Simulation summary

formula, space group, system, method, remark, result
Co4PdFe, Pmm2, -, HSE06, doubtful: it includes the strain energy of another functional's geometry, formation enthalpy -0.13 eV/atom
tetragonal AgPd₅AlGa, #107, -, r2SCAN, -, density 10.29 g cm⁻³; mean nearest-neighbour (NN) spacing 2.636 Å; cell parameter a 4.144 Å; unit-cell edge length c 13.85 Å; mean distance between the silver site and the 12 closest atoms 2.868 Å
monoclinic Ag₂ZnSiO₄, #7, under biaxial strain of +1.6% in the (001) plane, r2SCAN, -, electron effective mass m* 0.34 m0
monoclinic VMoPd₁₀, #12, -, PBEsol, -, magnetic moment per atom 0.05 μB/atom